Simulation summary

When Ta3Mn2Fe (P4/mmm, #123) is calculated with r²SCAN, the total magnetic moment per atom is 0.14 Bohr magnetons per atom.
We ran r²SCAN on PaNiRh2 (P4/mmm) and found that its total magnetic moment per atom is 0.08 Bohr magnetons per atom.
When CoIn(BO3)2 (R-3, #148) is calculated with r2SCAN+U, the total magnetic moment per atom is 0.00 Bohr magnetons per atom.
We ran r2SCAN+U+rVV10 on Fr3MoCl6 (P-31c, #163) and found that its total magnetic moment per atom is 0.30 Bohr magnetons per atom.
We ran r²SCAN on Sr2InZrO6 (P21/c, #14) and found that its total magnetic moment per atom is 0.10 Bohr magnetons per atom.
When Fe3O2(O2)3 (R-3m, #166) is calculated with r2SCAN+U, the total magnetic moment per atom is 0.00 Bohr magnetons per atom.
When Rh3PtSn (P-1, #2) is calculated with r²SCAN, the total magnetic moment per atom is 0.14 Bohr magnetons per atom.
We ran r²SCAN on CrRhPt14 (P4/mmm, #123) and found that its total magnetic moment per atom is 0.03 Bohr magnetons per atom.
When C6H18CoHgN4S5Sb2 (P-1, #2) is calculated with r2SCAN+rVV10, the total magnetic moment per atom is 0.00 Bohr magnetons per atom.
When Na2RaFeV2O8 (C2/m) is calculated with r2SCAN+U, the total magnetic moment per atom is 0.29 Bohr magnetons per atom.
When Cs2Y2PaSe6 (C2/m, #12) is calculated with r2SCAN+rVV10, the total magnetic moment per atom is 0.09 Bohr magnetons per atom.
We ran r2SCAN+U on Tl2AgFeF6 (R-3, #148) and found that its total magnetic moment per atom is 0.00 Bohr magnetons per atom.
When Li4CrF6 (P21/c, #14) is calculated with r2SCAN+U, the total magnetic moment per atom is 0.00 Bohr magnetons per atom.
We ran r²SCAN on Cu2O(AsO4) (Pc, #7) and found that its total magnetic moment per atom is 0.00 Bohr magnetons per atom.
When Ag2PO4 (P21/m, #11) is calculated with r²SCAN, the total magnetic moment per atom is 0.14 Bohr magnetons per atom.
We ran r²SCAN on CaRhP2O7 (Imma, #74) and found that its total magnetic moment per atom is 0.03 Bohr magnetons per atom.
When Sr2CaCu2O4Cl2 (I4/mmm, #139) is calculated with r2SCAN+U, the total magnetic moment per atom is 0.00 Bohr magnetons per atom.
When AgPdTeO6 (P-31c, #163) is calculated with r²SCAN, the total magnetic moment per atom is 0.11 Bohr magnetons per atom.
When CaTiSn(PO4)3 (R3c, #161) is calculated with r2SCAN+U, the total magnetic moment per atom is 0.06 Bohr magnetons per atom.
We ran r2SCAN+rVV10 on HgNp(SO4)2 (P-3m1) and found that its total magnetic moment per atom is 0.00 Bohr magnetons per atom.
When Pa4AmO10 (R-3m, #166) is calculated with r²SCAN, the total magnetic moment per atom is 0.35 Bohr magnetons per atom.
When Ag5In2F12 (C2/m) is calculated with r²SCAN, the total magnetic moment per atom is 0.00 Bohr magnetons per atom.
When MoNi3Pt12 (P4/mmm, #123) is calculated with r²SCAN, the total magnetic moment per atom is 0.00 Bohr magnetons per atom.
When Ni4AmO8 (C2/m) is calculated with r2SCAN+U, the total magnetic moment per atom is 0.69 Bohr magnetons per atom.